Computed values

We ran r2SCAN+rVV10 on a neutral vacancy on the Zn sublattice (site 3 of 3) in Fe6HfZn6 (C2/m) (26-atom host supercell) and found that its density of states N(E) averaged over approximately EF ± 0.4 eV is 0.611 states/eV per atom, its spin polarization ratio near the Fermi energy is -34.05 %, its net magnetic moment of the simulation cell (spin only) is 27.31 μB and its maximum atom-resolved spin moment is 2.739 μB.

When PbSnSSe (R3m) is calculated with MACE-MPA-0 (machine-learned potential), the volume per atom is 27.5 Å³/atom.

We ran DFT (LDA) on a (100)-oriented surface of Pb4S5Sn (I4/m) (18.6 Å thick layer) (remark: doubtful: the cells may differ in a second way, such as a distortion that only some of them made, so their differences needn't come from the stated change) and found that its E_vac − E_CBM is 3.94 eV.

We ran r2SCAN+SOC on a (001)-oriented surface of Pt4Ru5 (I4/mmm) (3.8 Å thick layer) and found that its density of states N(E) averaged over approximately EF ± 0.2 eV is 1.250 states/eV per atom.

When the (100) surface of LiAgMoO4 (I-4) (5.0 Å film) is calculated with HSEsol, the computed bandgap is 4.43 eV.

When TiGeTe6 (C2/m) is calculated with r2SCAN+D3(BJ), the average interlayer spacing is 6.886 Å.

When a sheet of CCl2Lu2 (R-3m) (1 monolayer) is calculated with DFT (r2SCAN), the direction-averaged hole mass mh (harmonic mean) is 0.776 mₑ.

When a (10-10)-oriented surface of SiZr2 (P-62m) (12.7 Å thick layer) is calculated with AM05, the computed bandgap is 0.00 eV. In the lab, bulk SiZr2 (tetragonal, I4/mcm) shows a band gap of 0 eV (metallic, no gap).

We ran DFT (PBEsol) on AuLaO (P4/nmm) and found that its ΔHf is -2.20 eV/atom.

When CuO4U (P21/c) is calculated with DFT (r2SCAN), the density of states N(E) averaged over approximately EF ± 0.4 eV is 0.399 states/eV per atom.

When CMoTi (R3m) is calculated with DFT (LDA) (remark: doubtful: it includes the strain energy of another functional's geometry), the ΔHf is -0.45 eV/atom.

When Pt2SSe2Te (P21) is calculated with hybrid DFT (HSE06), the computed bandgap is 1.81 eV.

When Li at the Si position in C40 CrSi2 (P6222) (on 1 of 18 sublattice sites) is calculated with r2SCAN+rVV10 (remark: doubtful: it includes the strain energy of another functional's geometry), the energy of substitution is 0.84 eV.

When Pt at the Pd position (next to 6 Ag, 4 Pd and 2 Sn) in Ag2Pd3Sn (C2/m) (on 1 of 18 sublattice sites) is calculated with r2SCAN+SOC, the density of states N(E) averaged over approximately EF ± 0.4 eV is 0.285 states/eV per atom.

We ran HISS on Nb8Au (I4/mmm) and found that its computed bandgap is 0.00 eV.

When Al3Ge2PdSr3 (P-62m) is calculated with DFT (r2SCAN), the density of states N(E) averaged over approximately EF ± 0.4 eV is 0.396 states/eV per atom, the arithmetic mean of the Voigt and Reuss shear moduli is 35.79 GPa, the Hill Young's modulus EH is 88.97 GPa, the C11 is 83.77 GPa, the C12 is 37.21 GPa and the C13 is 40.63 GPa.

We ran DFT (r2SCAN) on InNi3Pt4 (Pmmm) and found that its net spin moment is 0.44 μB/atom.

When a neutral native Ba interstitial in AuBa3Ca (Pm-3m) (pure-element reservoirs, 35-atom supercell) is calculated with MS-B86bl (remark: doubtful: it includes the strain energy of another functional's geometry), the formation energy E_f is -0.01 eV.

We ran DFT (r2SCAN) on a neutral vacancy on the Cu sublattice (16-fold site) in Cu5Sc (F-43m) (Cu-rich case, periodic cell with 48 atoms) (remark: doubtful: a label or description may not fit the structure that was computed) and found that its formation energy E_f is 1.27 eV.

When a (100) film of Rh8V (around 8 Å thick, {110} surface in the parent cubic setting, substitutional Ni on the outermost Rh sites) is calculated with BEEF-vdW (remark: doubtful), the work function Φ is 4.70 eV.

We ran DFT (r2SCAN) on Ga5N2P2As (Imm2) and found that its volume per atom is 16.6 Å³/atom.

When P at the S position (site 5 of 6) in HgS6Zn5 (P3m1) (on 1 of 24 sublattice sites) is calculated with hybrid DFT (HSE06) (remark: doubtful: it includes the strain energy of another functional's geometry), the energy of substitution is 2.78 eV.

We ran DD-RSH-CAM on low-pressure BMg3N3 and found that its computed largest Eg near the Fermi energy is 3.584 eV and its computed energy separation between the highest filled and lowest empty states is 3.584 eV.

We ran r2SCAN+SOC on Ag at the In position in In2Pt9Zn (P4/mmm) (on 1 of 4 sublattice sites) (remark: doubtful: it includes the strain energy of another functional's geometry) and found that its energy of substitution is 1.89 eV.